Computed values

With HSE06@PBE, we obtain for Na$_2$Li$_2$OI$_2$ (I4/mmm) a calculated energy gap of 4.66 eV. With PET-OMAD-S (machine-learned potential), we obtain for Zr$_2$CSi (Pmc2$_1$) a VRH shear modulus G of 107.4 GPa, a Hill-averaged Young's modulus of 267.3 GPa, a Poisson's ratio (Voigt–Reuss–Hill average) of 0.245, a polycrystalline longitudinal elastic wave velocity v$_l$ of 7.015 km s⁻¹, a polycrystalline shear wave velocity of 4.079 km s⁻¹ and a θ$_D$^el of 554.9 K. Calculations on MgZnSe2 (P3m1) (+2.4% biaxial strain in the (0001) plane) with DFT-PBE yield an average volume per atom of 26.0 Å³/atom. With DFT-PBE, we obtain for bismoclite (BiOCl) (P4/nmm) an E$_{form}$ of -1.27 eV per atom. In experiments on it, the formation enthalpy is -366.9 kJ/mol (tetragonal, 298 K). With PET-OMat-S (machine-learned potential), we obtain for WMoO$_6$ (Pmm2) (-1.2% biaxial strain in the (001) plane) a total energy per atom referenced to zero strain of 5.628 meV/atom and an average in-plane normal stress (+ tensile, − compressive) of -5.229 GPa. Calculations on Cu$_{11}$Ni (P-6m2) with DFT-PBEsol (remark: doubtful) yield a density of states within about 0.4 eV of the Fermi energy of 0.408 states/eV per atom. Calculations on Pb$_2$HfTiO$_6$ (R3m) with DFT (LDA) yield an average volume per atom of 12.8 Å³/atom. Calculations on SnSi$_3$ (R3m) (+1.5% uniaxial strain along [11-20]) with GFN1-xTB (tight binding) yield a lowest zone-center optical phonon frequency (negative if imaginary) of 56.70 1/cm. With PBEsol+D3(BJ), we obtain for a sheet of MoSTe (-1% uniaxial strain along a shortest lattice vector) a calculated energy gap of 1.22 eV. Calculations on Nd$_3$Pr$_2$Mn$_{19}$B$_6$ (P6/mmm) with DFT-PBE yield an average volume per atom of 13.8 Å³/atom. Calculations on GaAl3As4 (P2/m) with GFN1-xTB (tight binding) (remark: doubtful: it relaxed to a cell whose proportions differ from the given one's by over 8%) yield an average volume per atom of 17.4 Å³/atom. With SevenNet-l3i5 (machine-learned potential), we obtain for RuCuAl$_4$ (I422) an E$_{form}$ of -0.41 eV per atom.